Calculated properties

When HfCdN₂ (space group P3m1, no. 156) is calculated with r²SCAN, the electronic contribution to the dielectric constant from r2SCAN is 8.19.
We ran the bands' velocities (r2SCAN, with PBEsol's spin-orbit correction) on Sc₄SbS₃ (space group P6₃/mmc, no. 194) and found that its ħω_p (r2SCAN, incl. any SOC correction) is 3.43 eV.
We ran PBEsol, with HSE06's band energies on AlGaSb₂ (space group P4̄m2, no. 115) (carriers: electrons) and found that its best-axis electron mobility from a full-matrix-element calculation is 1500 cm² V⁻¹ s⁻¹, its basal-plane electron mobility (tetragonal, trigonal or hexagonal crystal) is 1500 cm² V⁻¹ s⁻¹, its electron mobility along [001] (tetragonal) or [0001] (trigonal or hexagonal) is 920 cm² V⁻¹ s⁻¹, its electron weighted mobility μw (mobility × DOS mass^(3/2)) is 310 cm² V⁻¹ s⁻¹, its electron momentum relaxation time is 140 fs and its thermopower magnitude at an electron density of 10¹⁸ cm⁻³ from the same model is 380 μV/K.
When MoWS₄ (space group P6̄m2, no. 187) is calculated with TASK, the calculated direct–fundamental bandgap difference (TASK) is 0.35 eV.
When Sr₃As₄ (space group Fdd2, no. 43) (temperature: 600, bands: hse06, carriers: electrons, doping: 19) is calculated with perturbation theory (r2SCAN), the high-frequency dielectric constant ε∞ used in the AMSET calculation is 9.6.
We ran r²SCAN on spinel V₂LiO₄ (remark: only rough, in a semimetal) and found that its ratio of the two largest principal plasma energies (smaller/larger) is 1.
We ran r²SCAN on Zn₂HgCs₂GeTe₆ (space group C2/c, no. 15) and found that its shear modulus is 9 GPa and its modulus of elasticity in tension is 24 GPa.
When Sn₂Cu₂Li₃Na (space group P3m1, no. 156) is calculated with r²SCAN, the ratio of the two largest principal plasma energies (smaller/larger) is 1, the planar-surface αs is 46 %, the visible light transmission (VLT) at 10 nm film thickness is 41 %, the −Re(ε)/Im(ε) at a wavelength of 633 nm is 0.00, the reflectivity R(λ = 633 nm) is 44 % and the reflectance difference between polarizations at 633 nm is 8 points.
We ran r²SCAN on IrGe (space group Pnma) and found that its ratio of the two largest principal plasma energies (smaller/larger) is 0.78, its planar-surface αs is 50 %, its visible light transmission (VLT) at 200 nm film thickness is 0.00 %, its −Re(ε)/Im(ε) at a wavelength of 555 nm is 0.00, its reflectivity R(λ = 555 nm) is 45 % and its reflectance difference between polarizations at 555 nm is 14 points.
When a (001) slab of Sn₂TeS (space group Pmn2₁, no. 31) is calculated with r²SCAN, the surface energy γ is 0.17 J m⁻².
When CuBiSe₂ (space group Pnma, no. 62) (temperature: 600, bands: hse06, carriers: electrons, doping: 19) is calculated with phonons at Γ and the response to a field (r2SCAN+rVV10), the εs (AMSET input) is 29.3 and the effective polar phonon frequency in energy units is 15 meV.
We ran r2SCAN+rVV10 on Be₄CdTe₅ (space group I4̄m2, no. 119) and found that its V/N is 24.7 Å³ per atom.
When CsW₆Sb₂O₂₆N (space group R3, no. 146) is calculated with r2SCAN+U, the bulk modulus K is 115 GPa.
We ran r²SCAN on a (213̄0) slab of Ti₂Zr (space group P6/mmm, no. 191) and found that its surface energy γ is 2.05 J m⁻².
We ran r2SCAN+rVV10 on a (001) slab of stibiotantalite (TaSbO₄) and found that its surface energy γ is 0.83 J m⁻².
When Li2HfPt2Ag (space group P4/mmm) is calculated with phonons alone in r2SCAN, at 300 K, the r2SCAN electron mean free path at 300 K is 18.4 nm.